When substitutional In complexed with substitutional Te in silicon (net spin moment: 0 μB for charge +1, 1 μB for charge 0) is calculated with r2SCAN (remark: depends on the cell's size; such values missed their lab check), the relaxation energy (charge +1, from the geometry of charge 0) is 0.03 eV, the Huang Rhys factor (charge +1, from the geometry of charge 0) is 2.0, the effective phonon energy (charge +1, along the +1/0 configuration coordinate) is 14 meV, the relaxation energy (charge 0, from the geometry of charge +1) is 0.02 eV, the Huang Rhys factor (charge 0, from the geometry of charge +1) is 1.7 and the effective phonon energy (charge 0, along the +1/0 configuration coordinate) is 12 meV. We ran DD-r2SCAN on a vanadium-on-Ga substitution in beta-gallium oxide (Ga sublattice position coordinated by 6 O atoms, mean separation 2.00 Å, total spin magnetization 0 μB (charge state +2), 1 μB (charge state +1), metastable state of the +2 defect) (remark: such values missed their lab check) and found that its relaxation energy (charge +2, from the geometry of charge +1) is 1.17 eV, its Huang Rhys factor (charge +2, from the geometry of charge +1) is 31, its effective phonon energy (charge +2, along the +2/+1 configuration coordinate) is 32 meV, its relaxation energy (charge +1, from the geometry of charge +2) is 1.36 eV, its Huang Rhys factor (charge +1, from the geometry of charge +2) is 37 and its effective phonon energy (charge +1, along the +2/+1 configuration coordinate) is 31 meV.